First-principles data

Formula, Symmetry, System, Method, Remark, Result
amorphous Ga-Zn-O with Ga:Zn = 1:1, -, "O atom (of a hydroxyl; neighbours Ga at 1.88 Å (which has 4 O), Ga at 1.90 Å (4 O); H at 1.003 Å; 1.0 Å from the defect) at interstitial H (charge +1; as a hydroxyl; nearest metals Ga at 2.4 Å, Ga at 2.5 Å, Zn at 2.8 Å, Zn at 2.8 Å and Ga at 3.0 Å)", LAK on r2SCAN geometries, such values missed their lab check; a learned potential made the glass, quadrupole coupling C_Q of ¹⁷O 7.06 MHz; field-gradient asymmetry η 0.46
reaction HfCp2* + H* → Hf(Cp)* + CpH* on Si-terminated HfSi(210) (axes b < c < a), -, -, rev-vdW-DF2, "the saddle is only one stage's, and another may be higher; a lower path, on which other bonds change too, may exist; DFT didn't follow the whole path", Hf-C distance in the transition state (breaking bond) 2.70 Å; C-H distance in the transition state (forming bond) 1.11 Å; magnitude of the transition state's imaginary frequency (rigid slab) 84 cm-1; net Bader charge on the adsorbate in the transition state 0.22 e; zero-point correction to the forward barrier 0.03 eV
HfZrO4, Pc, "substitutional carbon impurity at the oxygen site (C_O), on the O site with 2 Hf + 2 Zr neighbours at a mean 2.19 Å, net spin 1 μB at charge +3 and 0 μB at charge +2", DD-r2SCAN, it has rearranged away from the named sites; the host also self-traps holes; such values missed their lab check, emission width at 0 K (hole capture at charge +2) 0.53 eV
"vacancy-compensated Er-doped Pca2₁ HfO2, Er on 6.25% of cation sites and vacancies on 1.56% of O sites", -, "(111) film at -2% biaxial strain, one quasi-random Hf30Er2O63 cell, uniform polarization reversal with oxygen crossing the cation planes, through Pbcm", LDA, the same calculation in r2SCAN+rVV10 missed its lab check; real films switch at far lower fields, intrinsic coercive field from the path's steepest slope (forward) 17.9 MV/cm; intrinsic coercive field from the path's steepest slope (backward) 17.1 MV/cm
H interstitial in amorphous In-W-O (In:W = 5:1), -, 165-atom sample no. 2, HISS, a learned potential made the glass; not checked against measurements, "transition level below conduction band (+1/-1, between each charge's most stable site, counting only the hydride at -1) -0.36 eV; transition level below conduction band (+1/-1, between each charge's most stable site) -0.04 eV"
dissociation of adsorbed Ni(CH2CHCH2) into adsorbed Ni(CH2CHCH) and H on Ni/Si-terminated NiSi(010) (b < a < c setting), -, -, harmonic transition-state theory on r2SCAN+rVV10//rev-vdW-DF2, the same calculation in rev-vdW-DF2 missed its lab check on barriers, "log10 of the forward rate constant in s⁻¹ (200 °C) 5.8; log10 of the forward rate constant in s⁻¹ (300 °C) 7.0; log10 of the forward rate constant in s⁻¹ (400 °C) 7.9; log10 of the backward rate constant in s⁻¹ (300 °C, per site at unit coverages) 7.3"
tetragonal SrTiO3, -, "substitutional osmium impurity at the titanium site (Os_Ti), net spin 1 μB at charge +3 and 2 μB at charge +2", HISS, depends on the cell's size; may include a distortion of the host itself; such values missed their lab check, emission width at 0 K (electron capture at charge +3) 0.57 eV
reaction Co(iPr-dad)2* → Co(iPr-dad)* + iPr-dad* on Si-terminated CoSi2(111) precovered with 5.4 Cl per nm², -, "1.49 nm² cell, iPr-dad: 1,4-diisopropyl-1,4-diazabutadiene", RPBE//rev-vdW-DF2, DFT didn't follow the whole path, energy of the transition state relative to the gas-phase reactant 2.01 eV